CdZrAg intermetallic in P6_3/mmc, No. 194 was studied in r2SCAN, where its bulk resistivity × MFP, c direction equals 7.035 10⁻¹⁶ Ω m².